DFT results

CuCd2P2O8 (P-1) was studied in r2SCAN+U, where its electrons per atom (filled shells, Cu 3d) equals 9.2, its band centre from the valence band top (filled shells, Cu 3d) equals -3.40 eV, its electrons per atom (filled shells, Cd 4d) equals 9.9, its band centre from the valence band top (filled shells, Cd 4d) equals -6.34 eV, its electrons per atom (filled shells, P 3p) equals 1.0 and its band centre from the valence band top (filled shells, P 3p) equals -5.25 eV.